{"formula": "1T-PtS₂", "xc": "rVV10", "calculated minimum vertical band gap [eV]": 0.689}
{"formula": "TiSnPtS6", "sg": "P-31c", "xc": "DFT-HSE06", "calculated minimum vertical band gap [eV]": 1.735}
{"formula": "Ag₂LaYS₄", "sg": "I4̄m2", "xc": "DFT-HSE06", "calculated minimum vertical band gap [eV]": 2.955}
{"formula": "TlMgSbBr₆", "sg": "P312", "xc": "DFT-HSE06", "calculated minimum vertical band gap [eV]": 3.494, "m_h* (harmonic average over directions) [m_e]": 1.819}
{"formula": "Cs2TaOBr5", "sg": "I4mm", "case": "at 3 GPa", "xc": "DFT-HSE06", "calculated minimum vertical band gap [eV]": 2.896}
{"formula": "HfTi2O6", "sg": "C2/m", "xc": "DFT-HSE06", "calculated minimum vertical band gap [eV]": 4.857}
{"formula": "Rn", "sg": "Fm-3m", "case": "started as R-3m", "xc": "r2SCAN+rVV10", "calculated minimum vertical band gap [eV]": 5.354}
{"formula": "C₁₈H₁₂N₂S₂", "sg": "P1̄", "xc": "HISS", "calculated minimum vertical band gap [eV]": 1.405, "m_h* (harmonic average over directions) [m_e]": 1.419}
{"formula": "Mg₆Te₅Se", "sg": "C2/m", "case": "-3.6% [010] uniaxial strain", "xc": "TPSSh", "calculated minimum vertical band gap [eV]": 1.495}
{"formula": "PNO2F6", "sg": "C2/m", "case": "at 0.5 GPa", "xc": "r2SCAN+rVV10", "calculated minimum vertical band gap [eV]": 4.000}
{"formula": "AgNaTa₂O₆", "sg": "Amm2", "xc": "HSE06@PBE", "calculated minimum vertical band gap [eV]": 4.051}
{"formula": "zinc-blende BeS", "sg": "F-43m", "case": "+0.75% biaxial strain in the (111) plane", "xc": "DD-RSH-CAM", "calculated minimum vertical band gap [eV]": 7.352}